{"formula": "Sb3Sc4Te", "sg": "P6_3/mmc", "xc": "r²SCAN+rVV10", "K_0 [GPa]": 72}
{"formula": "Cu13Si2", "sg": "P-1", "xc": "DFT-r2SCAN", "K_0 [GPa]": 163}
{"formula": "As7Cu20O40Ta", "sg": "P1", "xc": "r²SCAN+U", "K_0 [GPa]": 90}
{"formula": "Ba3O4Zn", "sg": "R-3c", "xc": "DFT-r2SCAN", "K_0 [GPa]": 77}
{"formula": "HfRhCu2", "sg": "I4/mmm", "xc": "DFT-r2SCAN", "K_0 [GPa]": 180}
{"formula": "AlHf3O", "sg": "Cmcm", "xc": "DFT-r2SCAN", "K_0 [GPa]": 159}
{"formula": "AgAs8Cd7Sb8Sn8", "sg": "P1", "xc": "r²SCAN+rVV10", "K_0 [GPa]": 51}
{"formula": "N8Sc3Ti5", "sg": "R-3m", "xc": "DFT-r2SCAN", "K_0 [GPa]": 264}
{"formula": "Pd2RuTa", "sg": "P4/mmm", "xc": "DFT-r2SCAN", "K_0 [GPa]": 253}
{"formula": "AgCu2PS4", "sg": "Pmn2_1", "xc": "DFT-r2SCAN", "K_0 [GPa]": 77}
{"formula": "BHf3N2", "sg": "Immm", "xc": "DFT-PBEsol", "K_0 [GPa]": 243}
{"formula": "MgCd3(CO3)4", "sg": "R-3", "xc": "r²SCAN+rVV10", "K_0 [GPa]": 113}
{"formula": "MgPt7Si2", "sg": "I4/mmm", "xc": "r²SCAN+rVV10", "K_0 [GPa]": 223}
{"formula": "Ca3Fe12O48PbTi16", "sg": "R3", "xc": "r²SCAN+U", "K_0 [GPa]": 207}
{"formula": "zinc-blende GeSn", "xc": "DFT-r2SCAN", "K_0 [GPa]": 55}
{"formula": "CdCs2Te2", "sg": "Ibam", "xc": "r²SCAN+rVV10", "K_0 [GPa]": 17}
{"formula": "Ag3Al2Zn", "sg": "Pmmn", "xc": "r²SCAN+rVV10", "K_0 [GPa]": 110}
{"formula": "EuLa2O3", "sg": "P-3m1", "xc": "r²SCAN+rVV10", "K_0 [GPa]": 128}
{"formula": "CoZn4", "sg": "I4/m", "xc": "r²SCAN+rVV10", "K_0 [GPa]": 127}
{"formula": "Ga3N4Sc", "sg": "Cm", "xc": "DFT-r2SCAN", "K_0 [GPa]": 178}
{"formula": "Ti3IrN", "sg": "Cmcm", "xc": "DFT-PBEsol", "K_0 [GPa]": 221}
{"formula": "C4HfThZr2", "sg": "R3m", "xc": "DFT-r2SCAN", "K_0 [GPa]": 202}
{"formula": "InTa3", "sg": "P4/mmm", "xc": "DFT-r2SCAN", "K_0 [GPa]": 170}
{"formula": "FePdSb6", "sg": "C2/m", "xc": "DFT-r2SCAN", "K_0 [GPa]": 88}
{"formula": "AlGa2Mn5", "sg": "I4/mmm", "xc": "DFT-r2SCAN", "K_0 [GPa]": 72}
{"formula": "Ca2O6PtRh", "sg": "P2_1/c", "xc": "DFT-r2SCAN", "K_0 [GPa]": 182}
{"formula": "Hg2TeS", "sg": "I-42d", "xc": "r²SCAN+rVV10", "K_0 [GPa]": 51}
{"formula": "Mn3MoS6", "sg": "P-1", "xc": "DFT-r2SCAN", "K_0 [GPa]": 64}
{"formula": "Tl5Y3", "sg": "Cmcm", "xc": "DFT-r2SCAN", "K_0 [GPa]": 61}
{"formula": "Mg3NiO4", "sg": "Pm-3m", "xc": "DFT-r2SCAN", "K_0 [GPa]": 179}
{"formula": "Ag2Se3Te", "sg": "Cc", "xc": "r²SCAN+rVV10", "K_0 [GPa]": 26}
{"formula": "A15 Nb3Os", "sg": "Pm-3n", "xc": "DFT-PBEsol", "K_0 [GPa]": 242}